{"formula": "H-terminated 4H-SiC(000-1) (one H per surface C atom)", "case": "etch step (*Si)3CH + H2O(g) → (*Si)3C(OH) + H2(g) (H2O replacing H), 0.98 nm² supercell", "xc": "HSE06-D3(BJ)//r²SCAN+rVV10 with a ωB97M-V cluster correction", "remark": "not checked against measurements; on the hexagonally stacked one of this polytype's two terraces", "adsorption energy E_ads before reaction (negative = exothermic) [eV]": -0.15, "E_rxn (non-interacting products minus non-interacting reactants) [eV]": 1.51, "energy of the adsorbed products relative to the separated reactants [eV]": 1.45, "desorption energy of the gas-phase product [eV]": 0.06}
{"formula": "elementary step Ru(cyclo[C(CH2CH2)CHCHCHCHCH])(CHD)* → Ru(CHD)* + cyclo[C(CH2CH2)CHCHCHCHCH]* over Ru(10-15)", "case": "chd: 1,3-cyclohexadiene", "xc": "RPBE//rev-vdW-DF2", "remark": "this method puts whole depositions too far uphill; a bond is so stretched that an adsorbate may be little more than its pieces", "ΔE_rxn (species adsorbed separately) [eV]": -1.38}
{"formula": "cubic (zinc blende) AlN with 4.17% cation substitution by Ti and 4.17% anion substitution by C", "case": "relaxed lattice parameters and positions (zero stress), one Al46Ti2C2N46 SQS, no configurational averaging", "xc": "DFT-r2SCAN", "remark": "not checked against measurements", "energy above the wurtzite phase [meV per formula unit]": 50.5}
{"formula": "amorphous HfO2 with 6.7 OH per nm²", "case": "reaction [I]* + HfCp(NMe2)3 → NMe2* + [I]Hf(C5H5)(NMe2)2 (HfCp(NMe2)3 = (cyclopentadienyl)tris(dimethylamido)hafnium) at a full inhibitor layer of iodoethane (bound by EtI → C2H5* + I*; 1.7 per nm²), less one molecule per cell,, 1.19 nm² cell, gas at 10 Pa", "xc": "transition-state theory on ωB97M-V//r²SCAN+rVV10", "remark": "not checked against measurements; in the adsorbed product the ligand only bridges to the surface; one patch of a glass that a learned potential made; other bonds change too; with estimated vibrations", "log10 of the site-normalized net reaction rate in s⁻¹ at 150 °C, with competing channels neglected": -9.1, "log10 of the site-normalized net reaction rate in s⁻¹ at 250 °C, with competing channels neglected": -6.6, "log10 of the site-normalized net reaction rate in s⁻¹ at 350 °C, with competing channels neglected": -6.0}
{"formula": "the reaction cyclo[C(CF3)CHC(CF3)OSiHO]* → SiHOC(CF3)(CHC(CF3)(O))* on Ir(211)", "xc": "harmonic transition-state theory on rev-vdW-DF2", "remark": "this method missed its lab check on barriers", "log10 k_fwd (s⁻¹) at 200 °C": 6.0, "log10 k_fwd (s⁻¹) at 300 °C": 7.3, "log10 k_fwd (s⁻¹) at 400 °C": 8.1, "300 °C reverse rate constant, log10(k/s⁻¹)": 10.2}
{"formula": "fluorinated monoclinic ZrO2(-111), with 18.0 F per nm²", "case": "band of the Zr-F stretch of F bonded to two Zr (mixed with the antisymmetric Zr-F stretch of F bonded to three Zr; skeletal bend at Zr bonded to five F and three O; 6 modes per cell), 1.3 nm² supercell", "xc": "DFT-PBEsol", "remark": "such values missed their lab check in r2SCAN+rVV10; less sure, as it couples to atoms that were held", "mean harmonic wavenumber weighted by IR intensity [cm-1]": 527}
{"formula": "Mo(110), with half a layer of O in threefold hollows (2×1)", "case": "surface Mo atom (bonded to 2 O and 10 Mo, and to N of the adsorbate; 1.0 Å below the adsorbate-free surface's top heavy atom) beside intact adsorbed NO, coverage 0.89 per nm²", "xc": "r²SCAN+rVV10", "remark": "a bond of the surface opens", "Mo-O bond length (min) [angstrom]": 2.02, "d_max(Mo–O) [angstrom]": 2.04, "lower end of the Mo–Mo bond-length range [angstrom]": 2.64, "longest Mo-Mo bond distance [angstrom]": 3.24, "surface–adsorbate Mo–N bond length [angstrom]": 2.06}
{"formula": "amorphous In-Ga-Zn oxide (In:Ga:Zn = 1:1:2)", "case": "O atom (bonded to 2 In and 1 Zn; 3.00 Å from the defect) at an O vacancy (charge 0; the missing O was bonded to 1 In and 2 Zn; nearest metals In at 1.8 Å, Zn at 1.8 Å, Zn at 2.2 Å, Zn at 2.8 Å and In at 3.4 Å)", "xc": "DFT-r2SCAN", "remark": "such values missed their lab check; a learned potential made the glass", "nuclear quadrupole coupling constant C_Q of ¹⁷O [MHz]": 5.70, "ηQ": 0.23}
{"formula": "gas-phase dissociative ionization e⁻ + GaMe(nBu) → Ga(nBu) + CH3⁺ + 2 e⁻", "xc": "ωB97M-V//ωB97X-D3(BJ)", "remark": "not checked against measurements", "thermochemical threshold at 0 K [eV]": 11.17}
{"formula": "beta-Si3N4", "sg": "P63/m", "case": "P migration by the interstitial mechanism, path: the lowest for long-range travel along one line, charge -1", "xc": "DFT-PBEsol", "remark": "not checked against measurements", "ΔP_min, lowest principal value of the transition-state elastic dipole tensor less the orientational average of the ground-state one (P > 0 for expansion) [eV]": -12.3, "intermediate principal value of the saddle-point elastic dipole tensor relative to the orientation-averaged ground state (positive = expansive) [eV]": 0.6, "ΔP_max, largest principal elastic dipole of the transition state after subtracting the orientation-averaged ground-state dipole (positive for dilatation of the crystal) [eV]": 3.7}
{"formula": "ring-opening step cyclo[C(CHC)CCHCHCH]* -> CCHCHCHCCHC* on the Rh(211) surface", "xc": "harmonic transition-state theory on optB88-vdW//rev-vdW-DF2", "remark": "the same calculation in rev-vdW-DF2 missed its lab check on barriers", "log10 k_fwd (s⁻¹) at 200 °C": 3.5, "log10 k_fwd (s⁻¹) at 300 °C": 5.2, "log10 k_fwd (s⁻¹) at 400 °C": 6.5, "300 °C reverse rate constant, log10(k/s⁻¹)": 2.9}
{"formula": "non-crystalline SrTiO3", "case": "reaction Ti-O + H2O → Ti-OH + H-O of one molecule with one Ti-O bond, at one 1.8 Å bond chosen for a low-energy saddle point, where the Ti under attack has 5 O neighbours and the leaving O has 1 Ti and 3 Sr, its other bonds lying at 94°, 105° and 156° to this one", "xc": "r²SCAN+rVV10", "remark": "this method missed its lab check on reaction energies; a learned potential made the glass; other bonds change too; the search is unsure in glasses with a metal; the molecule splits at another bond first; the attacked bond doesn't fully break", "reaction free energy ΔG (T = 25 °C, p = 1 bar for each gas) [eV]": -0.46, "reaction free energy ΔG (T = 400 °C, p = 1 bar for each gas) [eV]": 0.17, "reaction free energy ΔG (T = 900 °C, p = 1 bar for each gas) [eV]": 0.97}
{"formula": "bare W(110) surface", "case": "ordered monolayer of the phosphonic acid C18H39O3P (R-PO(OH)2 → RPO3* + H2, R = octadecyl), coverage 4.72 molecules nm⁻², 1 per surface cell", "xc": "rev-vdW-DF2", "remark": "this kind of calculation missed its lab check; such changes were mostly too negative", "work function shift relative to the uncoated surface [eV]": -1.73}
{"formula": "monoclinic InGaZnO4 (IGZO)", "sg": "P2/m", "case": "substitutional Mn impurity at the Ga site (Mn_Ga), ordered cation arrangement, net magnetization 2 μB (q = +2), 3 μB (q = +1)", "xc": "DFT-r2SCAN", "remark": "one charge would lose its carrier to a band; such barriers missed their lab check, and real ones can be far lower", "classical e⁻ capture barrier (CCD curve crossing, q_initial = +2) [eV]": 0.17, "classical activation energy for hole capture at charge +1, from the CC diagram [eV]": 0.28}
{"formula": "the reaction RuCl2* + H* → RuCl* + HCl* on Al-terminated RuAl(100)", "xc": "r²SCAN+rVV10//rev-vdW-DF2", "remark": "this method puts whole depositions too far uphill", "ΔE_rxn (species adsorbed separately) [eV]": 1.38}
{"formula": "Pt2Si", "sg": "I4/mmm", "case": "(110) surface, outer planes as cut: Pt2/Si/Pt2/Si at depths of 0.0/1.4/2.8/4.2 Å, axes: 4.0 × 4.0 × 6.0 Å", "xc": "optB88-vdW//rev-vdW-DF2", "remark": "not checked against measurements", "surface energy σ (at mid-range chemical potentials) [J/m^2]": 2.09}